At the r²SCAN+rVV10 level, a Si atom (in C6H14NSi; bonded to N, and to 3 Ru of the surface) of reacted SiH3(NiPr2) (split into C6H14NSi (on Ru) and 3 × H (on Ru)) on pristine Ru(0001) (at a coverage of 0.99/nm²) (remark: other products may be lower) shows a r(Si-N) of 1.69 Å, a d_min(Si_ads–Ru_surf) of 2.31 Å, a longest adsorbate–surface Si–Ru bond of 2.38 Å and a Δz above the uppermost heavy atom of the adsorbate-free surface of 1.8 Å.
According to RPBE at r²SCAN's lattice, antisite Si on the N sublattice complexed with Hf substituting for Si in beta-silicon nitride (space group P63/m) (Cs geometry, charge q = +3) (remark: further local modes may be missing) has a smallest bond length r(Si–N) at the defect centre of 1.667 Å.